α-quartz SiO2(10-10) with 7.6 vicinal silanols per nm², band of the O-H stretch of weakly hydrogen-bonded OH bonded to Si (3 modes per cell) at the reacting site before the step O-H* + HfCl4 → O-HfCl3* + HCl, 1.3 nm² cell | r2SCAN+rVV10 (remark: not checked against measurements) | infrared intensity (per cell, field normal to the surface): 27 km/mol